Mn$_5$Fe$_2$ (space group C2/c, No. 15), (0 0 1) surface, 9.4 Å slab / GGA-PBEsol (remark: doubtful) / magnetic moment 0.2 μB/atom
FeCu$_4$S$_4$ (space group I$\bar{4}$2m, No. 121), Co incorporated on the Fe sublattice (Co$_{Fe}$), sublattice concentration 1/4 / GGA-PBEsol / energy of substitution 0.7 eV
Al$_6$N$_4$PSb (space group Cm, No. 8), neutral Al vacancy (V$_{Al}$) (site 1 of 6), vs. pure elements, 24 atoms/cell / GGA-PBEsol (remark: doubtful: it relaxed to a cell whose proportions differ from the given one's by over 8%) / formation energy E$_f$ 2.5 eV
Nb$_2$VSe$_4$ (space group C2/m, No. 12), (0 1 0) surface, 5.2 Å slab / DFT-LDA (remark: not the ground state) / magnetic moment 0.1 μB/atom
CoNi$_5$Cu$_4$ (space group P4/mmm, No. 123), Zn incorporated on the Cu sublattice (Zn$_{Cu}$) (site 2 of 2), 25% Zn substitution / GGA-PBEsol / DOS near E$_F$ (about ±0.4 eV) 1.043 states/eV per atom / near-E$_F$ spin polarization -24.04 % / net magnetic moment of the simulation cell (spin only) 2.837 Bohr magnetons / maximum local spin moment 1.735 Bohr magnetons
AgGaS2 (space group Pna21), Cl substituting for S (site 2 of 2), 1 in 16 / DFT-LDA / net magnetic moment of the simulation cell (spin only) 0.926 Bohr magnetons / maximum local spin moment 0.424 Bohr magnetons
Cs2K2Mg4Sb3As (space group I4mm) / HSE / aggregate shear-wave velocity V$_S$ 1.839 km/s / elastic Debye temperature θ$_D$ 187.7 K
RbHgF$_2$Br (space group P2$_1$/m, No. 11), (0 1 0) surface, 7.3 Å slab / r²SCAN / surface energy 0.2 J m⁻²